Ti2TaNbAl10Hg2 (space group Pmm2) (close pair) was studied in HSE06, where its N(E) within ~0.4 eV of EF equals 0.376 states/eV per atom.
Within PBEsol, a neutral Co-on-Pt antisite in CoPtGe2 (space group P21/m) (32-atom cell) is found to have a N(E) within ~0.4 eV of EF of 0.395 states/eV per atom.
Within HISS, La substituting for Ta (site 2 of 3) in TaSe2 (space group P-6m2) (1 in 16) (remark: doubtful: the cells may differ in a second way, such as a distortion that only some of them made, so their differences needn't come from the stated change) is found to have a N(E) within ~0.4 eV of EF of 0.316 states/eV per atom.
MnAl5 (space group P21/m) was studied in LDA, where its N(E) within ~0.4 eV of EF equals 0.576 states/eV per atom.
Within PBEsol, Ca_Hf in hafnium disilicide (space group #15) (site fraction 1/10) is found to have a N(E) within ~0.4 eV of EF of 0.210 states/eV per atom.
Within LDA, Pb substituting for In (3-fold site) in In2S (space group R-3m) (1 in 16) is found to have a N(E) within ~0.4 eV of EF of 0.348 states/eV per atom.
Pt7Sb (space group #225) was studied in LDA, where its N(E) within ~0.4 eV of EF equals 1.012 states/eV per atom.
Y5Pt4 (space group #12) was studied in optB86b-vdW, where its N(E) within ~0.4 eV of EF equals 0.727 states/eV per atom.
Within LDA, Ti4InSbN2 (space group #187) is found to have a N(E) within ~0.4 eV of EF of 0.605 states/eV per atom.
Within v2-sregTM, ScZrCoGe2 (space group C2/m) is found to have a N(E) within ~0.4 eV of EF of 0.602 states/eV per atom.
Within HSE06, Hf_Ti in ZrTiMoIr (space group #216) (site fraction 1/8) is found to have a N(E) within ~0.4 eV of EF of 0.584 states/eV per atom.
Within TM, Zn substituting for Pt in NbMo5Pt2 (space group P-4m2) (1 in 8) is found to have a N(E) within ~0.4 eV of EF of 0.986 states/eV per atom.